LuSc3O6 (R-3) by HSE06 → theoretical E_g (direct) 5.926 eV, median optical excitation energy 10.22 eV
trigonal ordered Sn0.5Si0.5O2 (P312) by mBJ → theoretical E_g (direct) 4.574 eV
tetragonal BaIn2Te4 (I422) by SCAN → theoretical E_g (direct) 1.466 eV
triclinic ordered SrPb2O2Br0.5Cl1.5 (P1), -3% equibiaxial strain in (001) by HSE06 → theoretical E_g (direct) 3.229 eV
tetragonal ordered HgGe0.5Si0.5P2 (I-4) by SCAN → theoretical E_g (direct) 0.850 eV
tetragonal ordered AlP0.25As0.25Sb0.5 (I-42m) by DD-r2SCANH → theoretical E_g (direct) 1.743 eV
rhombohedral tungsten dioxide (R3m) by r2SCAN+D3(BJ) → theoretical E_g (direct) 1.701 eV
hexagonal CaCdOS (P63mc) by PBEsol → theoretical E_g (direct) 1.689 eV
C2Cl3N (Cmc21), at 3 GPa by r2SCAN+D4 → theoretical E_g (direct) 4.794 eV
monoclinic indium selenide bromide (P21/m) by LDA → theoretical E_g (direct) 1.254 eV
monoclinic InSbF6 (C2/m), +3% [100] uniaxial strain, lateral dimensions fixed by HSE06 → theoretical E_g (direct) 4.755 eV, directionally averaged hole effective mass (harmonic mean) 0.964 m_0, strain energy per atom 0.231 meV/atom, uniaxial normal stress (compression negative) 1.210 GPa
orthorhombic C4H12Si (Pnma), 2 GPa by HSE06+D3 → theoretical E_g (direct) 7.658 eV
orthorhombic aluminium monoxide (Imm2) by PBE0 → theoretical E_g (direct) 4.052 eV
orthorhombic WGeO4 (Pnna), +1% equibiaxial strain in (001) by sX-LDA → theoretical E_g (direct) 1.634 eV
monoclinic CsSnH (P21/m) by AM05 → theoretical E_g (direct) 0.854 eV
monoclinic MgBeZn4S6 (Cm), ε_[100] = +2%, uniaxial by GW (G0W0@HSE06) → theoretical E_g (direct) 4.428 eV